[DFT-PBEsol] Be2SnGeP4 in I-4 (remark: doubtful): total (electronic + ionic) dielectric constant = 12.7
[PET-MAD-S 1.6 (machine-learned potential)] RuPt in Pm-3m (remark: without LO-TO splitting): maximum zone-center phonon frequency (no LO-TO splitting) = 149 cm^-1